DFT results

- Ag1 In2 Sb1 Te2 [Cm], Pb atom occupying an In lattice site, 1 in 12: r2SCAN meta-GGA substitution energy E_sub 0.76 eV
- Ca2MgCu2 [P-3m1], Al substituting for Mg, 1 in 6: r2SCAN meta-GGA substitution energy E_sub -0.79 eV
- As2 K2 Si1 [Ibam], Al atom occupying a Si lattice site, 1 in 10: DFT-LDA substitution energy E_sub -0.21 eV
- Au, In on a lattice site, 1 in 27: PET-OMAD-S (machine-learned potential) substitution energy E_sub -0.55 eV
- Fe2 Si1 [P-3m1], In atom occupying a Si lattice site, 1 in 12: DFT (PBEsol) substitution energy E_sub 3.02 eV
- Cd2 S1 Se5 Zn4 [Cm], Al atom occupying a Zn lattice site (site 4 of 4), 1 in 12: HSE06 hybrid DFT (remark: doubtful) substitution energy E_sub 1.05 eV
- Si2 Ti1 [P3212], Nb atom occupying a Ti lattice site, 1 in 9: r2SCAN+SOC (remark: doubtful: it includes the strain energy of another functional's geometry) substitution energy E_sub -0.16 eV
- Co6 Nb1 Ti1 [P-6m2], W atom occupying a Nb lattice site, 1 in 6: DFT (PBEsol) substitution energy E_sub 0.05 eV
- Ir3 V1 [Pm-3m], Ti atom occupying a vanadium lattice site, 1 in 8: rev-vdW-DF2 (remark: doubtful: it includes the strain energy of another functional's geometry) substitution energy E_sub -1.12 eV
- Ti3AlN2 MAX phase, Bi atom occupying a Ti lattice site (6-fold site), 1 in 24: TM (remark: doubtful: it includes the strain energy of another functional's geometry) substitution energy E_sub 9.53 eV
- As1 Nb1 P1 Ta1 [Pc], vanadium atom occupying a Ta lattice site (site 1 of 2), 1 in 8: SG4 (remark: doubtful: it includes the strain energy of another functional's geometry) substitution energy E_sub 0.39 eV
- Al2 C2 Hf1 Ti3 [P3m1], Zr atom occupying a Ti lattice site (site 3 of 3), 1 in 12: r2SCAN+SOC substitution energy E_sub 0.26 eV
- 4H-ZnS [P63mc], Cr atom occupying a Zn lattice site (site 1 of 2), 1 in 16: r2SCAN meta-GGA substitution energy E_sub 1.07 eV
- Si8 Ta2 Ti1 Zr1 [C2], vanadium atom occupying a Ta lattice site, 1 in 6: PET-OMat-S (machine-learned potential) substitution energy E_sub 0.15 eV
- Ge4 Mo3 Si4 Ta1 [Pm], Al atom occupying a Si lattice site (next to 3 Ge, 3 Mo, 2 Si and 2 Ta), 1 in 8: optPBE-vdW (remark: doubtful: it includes the strain energy of another functional's geometry) substitution energy E_sub 0.43 eV
- Al1 Pt3 [P4/mbm], Ga atom occupying an Al lattice site, 1 in 8: HSE06 hybrid DFT (remark: doubtful: it includes the strain energy of another functional's geometry) substitution energy E_sub 0.99 eV
- Al2 Cu1 Pt2 [P4/mbm], Ir atom occupying a Pt lattice site, 1 in 12: DFT (PBEsol) substitution energy E_sub 0.40 eV
- Ti4Ga5Sn [P4/m], Hg substituting for Ga (next to 5 Ga, 1 Sn and 6 Ti), 1 in 15: SOGGA11 (remark: doubtful: it includes the strain energy of another functional's geometry) substitution energy E_sub 0.54 eV
- Si9 Sn7 [Cm], B atom occupying a Si lattice site (site 3 of 9), 1 in 27: PET-MAD-S 1.6 (machine-learned potential) substitution energy E_sub 0.57 eV
- Bi2 Cd1 Li2 Mg1 [P-4m2], Ag atom occupying a Mg lattice site, 1 in 4: r2SCAN meta-GGA substitution energy E_sub 1.26 eV
- As4 Ba2 In2 Sr1 [P-1], Ge atom occupying an As lattice site (3-fold site), 1 in 16: r2SCAN meta-GGA substitution energy E_sub 1.29 eV
- Cu1 Rh4 Sb3 Sr2 [C222], Au atom occupying a Rh lattice site (site 1 of 3), 1 in 12: MACE-MPA-0 (machine-learned potential) substitution energy E_sub 0.64 eV
- Mg2SnZnO4 [Pm], Al substituting for Sn, 1 in 4: MACE-MPA-0 (machine-learned potential) substitution energy E_sub -4.28 eV
- Ta3WO6 [R3], Mo substituting for Ta (site 3 of 3), 1 in 12: r2SCAN meta-GGA (remark: doubtful: the cells may differ in a second way, such as a distortion that only some of them made, so their differences needn't come from the stated change) substitution energy E_sub -0.51 eV
- Cd5 Se5 Te1 Zn1 [P1], Cl atom occupying a Se lattice site (site 2 of 5), 1 in 10: r2SCAN meta-GGA substitution energy E_sub 0.80 eV
- Sc5 Si3 [P63/mcm], Sn atom occupying a Sc lattice site (15-fold site), 1 in 20: SG4 (remark: doubtful: it includes the strain energy of another functional's geometry) substitution energy E_sub 0.99 eV
- RuB [P-6m2], V substituting for Ru, 1 in 18: r2SCAN meta-GGA substitution energy E_sub 0.77 eV
- Cu8 Mg1 Y3 [Cm], Pd atom occupying a Cu lattice site (site 3 of 4), 1 in 24: HSE06 hybrid DFT substitution energy E_sub -1.37 eV
- 4H-SnS2, Te atom occupying a Sn lattice site, 1 in 18: PET-OMat-S+D3(BJ) (machine-learned potential) substitution energy E_sub 1.56 eV
- Ir1 Si1 Ta1 [Pnma], Mo atom occupying a Ta lattice site, 1 in 8: HSE06 hybrid DFT substitution energy E_sub 1.17 eV
- Ag2 Ge1 S3 [Cm], Cd atom occupying an Ag lattice site, 1 in 12: r2SCAN+rVV10+SOC (remark: doubtful: it includes the strain energy of another functional's geometry) substitution energy E_sub -0.25 eV
- L12 Ni3Fe, Al atom occupying a Fe lattice site, 1 in 8: DFT (PBEsol) substitution energy E_sub -1.44 eV